LC-ωPBE-D3(BJ)/SMD//B3LYP-D4 run on aqueous cleavage of the Si-N bond of SiCl(OH)2-NHSiH3 (a cluster model of nitride with leftover Cl) by HF with H3PO4, 3 more waters included explicitly, 1 mol dm⁻³ etchant with its components already associated, proceeds associatively (remark: this method missed its lab check; the change with temperature is unreliable; ωB97M-V's Si-N barriers are far below those from measured etch rates) finished: log10 k (Eyring, per bond, k in s⁻¹, 80 °C, 1 M preassociated etchant) = 4.4, log10 k (Eyring, per bond, k in s⁻¹, 160 °C, 1 M preassociated etchant) = 4.0
LC-ωPBE-D3(BJ)/SMD//B3LYP-D4 run on rupture of the Ti–O linkage of Ti(OSiH₃)₂(OH)–OSiH₃ (a molecular model of titanium silicate) on reaction with HF in water, 1 M etchant, 3 more waters treated explicitly, bond from the metal to the incoming group forms first (remark: this method missed its lab check; the change with temperature is unreliable; the metal has fewer neighbors than in many solids, so may react far more easily than its film; the metal may hold too few waters; ωB97M-V's barriers on metals are below measured ones; forms with a further bridge, which can be much lower, were left out) finished: per-bond log10 TST rate (rate in s⁻¹) for 1 M etchant at T = 80 °C = 5.3
ωB97M-V/C-PCM//B3LYP-D4 run on Ta–N bond cleavage in TaO(OH)₂-NHTaO(OH)₂ (a cluster model of an oxidized tantalum nitride surface) by HCl in aqueous solution, 3 additional explicit water molecules, 1 M preassociated etchant, incoming ligand binds to the metal first (remark: this method missed its lab check; the change with temperature is unreliable; the metal has fewer neighbors than in many solids, so may react far more easily than its film; the metal may hold too few waters; ωB97M-V's barriers on metals are below measured ones; forms with a further bridge, which can be much lower, were left out) finished: log10 k (Eyring, per bond, k in s⁻¹, 80 °C, 1 M preassociated etchant) = 4.5
LC-ωPBE-D3(BJ)/SMD//B3LYP-D4 run on water attack facilitated by H₂SO₄(aq) on the SiN_x model cluster SiF₃-NHSiH₃ with rupture of the Si–N bond, 3 more waters included explicitly, 1 mol dm⁻³ etchant with its components already associated, proceeds associatively (remark: this method missed its lab check; the change with temperature is unreliable; rough, as its top isn't a saddle; ωB97M-V's Si-N barriers are far below those from measured etch rates) finished: log10 k (Eyring, per bond, k in s⁻¹, 80 °C, 1 M preassociated etchant) = 5.5, log10 k (Eyring, per bond, k in s⁻¹, 160 °C, 1 M preassociated etchant) = 5.4
PBE0-D3(BJ)/SMD//B3LYP-D4 run on breaking of the Hf–O bond of cluster Hf(OH)₃–OZr(OH)₃ (model of doped or mixed HfO₂) by H₂O₂ in water without cleaving the O–O bond of H₂O₂, 1 M etchant, 3 more waters treated explicitly, bond from the metal to the incoming group forms first (remark: this method missed its lab check; the change with temperature is unreliable; the metal has fewer neighbors than in many solids, so may react far more easily than its film; the metal may hold too few waters; ωB97M-V's barriers on metals are below measured ones; forms with a further bridge, which can be much lower, were left out) finished: per-bond log10 TST rate (rate in s⁻¹) for 1 M etchant at T = 80 °C = 5.7
r²SCAN-D4/SMD//B3LYP-D4 run on the aqueous cleavage of the Ge-Si bond of GeH3-SiH3 (a cluster model of SiGe) by water (helped by H3PO4), 3 further explicit waters, etchant at 1 mol/L, direct path with no adduct (remark: this method missed its lab check; the change with temperature is unreliable; ωB97M-V's barriers for Ge and SiGe are far above those from measured etch rates) finished: per-bond log10 TST rate (rate in s⁻¹) for 1 M etchant at T = 80 °C = -15.0, per-bond log10 TST rate (rate in s⁻¹) for 1 M etchant at T = 160 °C = -11.4
LC-ωPBE-D3(BJ)/SMD//B3LYP-D4 run on Al–P bond cleavage in AlCl₂(H₂O)-PH₂ (a cluster model of AlP) by HCl in aqueous solution, 3 additional explicit water molecules, 1 M preassociated etchant, incoming ligand binds to the metal first (remark: this method missed its lab check; the change with temperature is unreliable; the metal has fewer neighbors than in many solids, so may react far more easily than its film; the metal may hold too few waters; ωB97M-V's barriers on metals are below measured ones) finished: log10 k (Eyring, per bond, k in s⁻¹, 80 °C, 1 M preassociated etchant) = 4.9
LC-ωPBE-D3(BJ)/SMD//B3LYP-D4 run on H₂O₂ cleavage of the Sc-N bond in Sc(OH)F(H₂O)-NHSc(OH)₂(H₂O), a cluster model of ScN, in aqueous solution, with the O-O bond of H₂O₂ left intact, 1 M etchant, 3 more waters treated explicitly, bond from the metal to the incoming group forms first (remark: this method missed its lab check; the change with temperature is unreliable; the metal has fewer neighbors than in many solids, so may react far more easily than its film; the metal may hold too few waters; ωB97M-V's barriers on metals are below measured ones; forms with a further bridge, which can be much lower, were left out) finished: per-bond log10 TST rate (rate in s⁻¹) for 1 M etchant at T = 80 °C = 4.9
LC-ωPBE-D3(BJ)/SMD//B3LYP-D4 run on aqueous cleavage of the Si-O bond of Si(OH)3-OAl(OH)3⁻ (a cluster model of a silicate of Al) by HF with H3O⁺, 3 more waters included explicitly, 1 mol dm⁻³ etchant with its components already associated, proceeds associatively (remark: this method missed its lab check; the change with temperature is unreliable; the metal has fewer neighbors than in many solids, so may react far more easily than its film; the metal may hold too few waters; forms with a further bridge, which can be much lower, were left out) finished: log10 k (Eyring, per bond, k in s⁻¹, 80 °C, 1 M preassociated etchant) = 6.0
DLPNO-CCSD(T)/CBS//B3LYP-D4 plus ωB97M-V/SMD solvation run on the aqueous cleavage of the Si-H bond of SiH(GeH3)(OH)-H (a cluster model of SiGe) by F⁻, 3 further explicit waters, etchant at 1 mol/L, associative path (remark: this method missed its lab check; the change with temperature is unreliable; rough, as its top isn't a saddle) finished: per-bond log10 TST rate (rate in s⁻¹) for 1 M etchant at T = 80 °C = -2.6
PBE0-D3(BJ)/SMD//B3LYP-D4 run on the aqueous cleavage of the Si-O bond of Si-OH at a corner of the cube Si8O12, whose other corners bear H (a cluster model of SiO2) by F⁻, 3 further explicit waters, etchant at 1 mol/L, associative path (remark: this method missed its lab check; the change with temperature is unreliable) finished: per-bond log10 TST rate (rate in s⁻¹) for 1 M etchant at T = 80 °C = -5.5
r²SCAN-D4/SMD//B3LYP-D4 run on the aqueous cleavage of the Si-N bond of SiF3-NHSiH3 (a cluster model of silicon nitride) by acetic acid, 3 further explicit waters, etchant at 1 mol/L, associative path (remark: this method missed its lab check; another of the molecules may react from a side branch more easily; ωB97M-V's Si-N barriers are far below those from measured etch rates) finished: per-bond log10 TST rate (rate in s⁻¹) for 1 M etchant at T = 25 °C = 5.6
r²SCAN-D4/SMD//B3LYP-D4 run on aqueous oxidation of the Si-Si bond of SiH(SiH₃)(OH)-SiH₃ (a silicon cluster model) by peracetic acid with HF, extra explicit H2O: 3, etchant: 1 M and preassociated, oxidation: multistep (remark: this method missed its lab check; the change with temperature is unreliable) finished: log10 k (Eyring, per bond, k in s⁻¹, 80 °C, 1 M preassociated etchant) = 3.5
LC-ωPBE-D3(BJ)/SMD//B3LYP-D4 run on Sc–O bond cleavage in ScF₂(H₂O)-OSc(OH)₂(H₂O) (a cluster model of Sc₂O₃) by H₃PO₄ in aqueous solution, 1 M etchant, 3 more waters treated explicitly, bond from the metal to the incoming group forms first (remark: this method missed its lab check; the change with temperature is unreliable; the metal has fewer neighbors than in many solids, so may react far more easily than its film; the metal may hold too few waters; ωB97M-V's barriers on metals are below measured ones; forms with a further bridge, which can be much lower, were left out) finished: per-bond log10 TST rate (rate in s⁻¹) for 1 M etchant at T = 80 °C = 6.3, per-bond log10 TST rate (rate in s⁻¹) for 1 M etchant at T = 160 °C = 7.4
LC-ωPBE-D3(BJ)/SMD//B3LYP-D4 run on the aqueous cleavage of the Si-N bond of Si(CH2SiH3)(OH)2-NHSiH3 (a cluster model of SiCN) by HO2⁻ (keeping its O-O bond), 3 further explicit waters, etchant at 1 mol/L, associative path (remark: this method missed its lab check; the change with temperature is unreliable; ωB97M-V's Si-N barriers are far below those from measured etch rates) finished: per-bond log10 TST rate (rate in s⁻¹) for 1 M etchant at T = 80 °C = 3.3
ωB97M-V/C-PCM//B3LYP-D4 run on the aqueous cleavage of the In-P bond of In(OH)2(H2O)-PH2 (a cluster model of InP) by HF, 4 further explicit waters, etchant at 1 mol/L, a path on which the metal first binds the new group (remark: this method missed its lab check; the change with temperature is unreliable; the metal has fewer neighbors than in many solids, so may react far more easily than its film; the metal may hold too few waters; ωB97M-V's barriers on metals are below measured ones) finished: per-bond log10 TST rate (rate in s⁻¹) for 1 M etchant at T = 80 °C = -1.2
r²SCAN-D4/SMD//B3LYP-D4 run on the aqueous cleavage of the Si-C bond of Si(OH)2-CH2 in the ring Si(OH)2CH2(SiH2CH2) (a cluster model of SiC or SiCO) by F⁻, 3 further explicit waters, etchant at 1 mol/L, associative path (remark: this method missed its lab check; the change with temperature is unreliable) finished: per-bond log10 TST rate (rate in s⁻¹) for 1 M etchant at T = 80 °C = 1.8
ωB97M-V/C-PCM//B3LYP-D4 run on the aqueous cleavage of the Ge-O bond of GeH(GeH3)2-OH (a cluster model of germanium) by H3PO4, 3 further explicit waters, etchant at 1 mol/L, associative path (remark: this method missed its lab check; the change with temperature is unreliable; rough, as its top isn't a saddle) finished: per-bond log10 TST rate (rate in s⁻¹) for 1 M etchant at T = 80 °C = 0.7, per-bond log10 TST rate (rate in s⁻¹) for 1 M etchant at T = 160 °C = 1.2
LC-ωPBE-D3(BJ)/SMD//B3LYP-D4 run on aqueous-phase Zn–O bond scission by H₃PO₄ in the Zn(OH)(H₂O)₂–OZn(OH)(H₂O)₂ cluster model of In-, Ga-, Zn- or Sn-based oxides (IGZO, ITO, etc.), 1 M etchant, 3 more waters treated explicitly, bond from the metal to the incoming group forms first (remark: this method missed its lab check; the change with temperature is unreliable; the metal has fewer neighbors than in many solids, so may react far more easily than its film; the metal may hold too few waters; ωB97M-V's barriers on metals are below measured ones; forms with a further bridge, which can be much lower, were left out) finished: per-bond log10 TST rate (rate in s⁻¹) for 1 M etchant at T = 80 °C = 8.6, per-bond log10 TST rate (rate in s⁻¹) for 1 M etchant at T = 160 °C = 9.5
ωB97M-V/C-PCM//B3LYP-D4 run on Ge-Ge bond cleavage by HF in the germanium cluster model GeH₂(GeH₃)-GeH₃ in water, no added explicit waters, c(etchant) = 1 mol dm⁻³, adduct-free direct pathway (remark: this method missed its lab check; the change with temperature is unreliable; ωB97M-V's barriers for Ge and SiGe are far above those from measured etch rates) finished: per-bond log10 TST rate (rate in s⁻¹) for 1 M etchant at T = 80 °C = -19.6
LC-ωPBE-D3(BJ)/SMD//B3LYP-D4 run on reaction of the OH⁻ anion with Ti(OH)F₂–OTi(OH)₃ (model compound for TiO₂) that cleaves the Ti–O linkage in water, 1 M etchant, +3 explicit H2O, hydrolytic cleavage (remark: this method missed its lab check; the change with temperature is unreliable; the metal has fewer neighbors than in many solids, so may react far more easily than its film; the metal may hold too few waters; ωB97M-V's barriers on metals are below measured ones; forms with a further bridge, which can be much lower, were left out) finished: per-bond log10 TST rate (rate in s⁻¹) for 1 M etchant at T = 80 °C = 7.3
ωB97M-V/C-PCM//B3LYP-D4 run on rupture of the Si–N linkage upon H₂PO₄⁻ attack on Si(NH₂)(OH)₂–NHSiH₃ (a molecular model of silicon nitride) in aqueous media, 3 added explicit waters, c(etchant) = 1 mol/L, along the associative path (remark: this method missed its lab check; the change with temperature is unreliable; probably overstates the barrier, as another protonated group would leave first; ωB97M-V's Si-N barriers are far below those from measured etch rates) finished: per-bond log10 TST rate (rate in s⁻¹) for 1 M etchant at T = 80 °C = 6.0, per-bond log10 TST rate (rate in s⁻¹) for 1 M etchant at T = 160 °C = 6.6
ωB97M-V/C-PCM//B3LYP-D4 run on rupture of the Hf–O linkage of HfF₃–OSi(OH)₃ (a molecular model of hafnium silicate) on reaction with HCl in water, 3 additional explicit water molecules, 1 M preassociated etchant, incoming ligand binds to the metal first (remark: this method missed its lab check; the change with temperature is unreliable; the metal has fewer neighbors than in many solids, so may react far more easily than its film; the metal may hold too few waters; ωB97M-V's barriers on metals are below measured ones; forms with a further bridge, which can be much lower, were left out) finished: log10 k (Eyring, per bond, k in s⁻¹, 80 °C, 1 M preassociated etchant) = 6.3
DLPNO-CCSD(T)/CBS//B3LYP-D4 plus ωB97M-V/SMD solvation run on aqueous cleavage of the Si-O bond of Si(OH)2F-OH by HF2⁻ with NH4⁺, 3 more waters included explicitly, 1 mol dm⁻³ etchant with its components already associated, proceeds associatively (remark: this method missed its lab check; the change with temperature is unreliable) finished: log10 k (Eyring, per bond, k in s⁻¹, 80 °C, 1 M preassociated etchant) = 6.2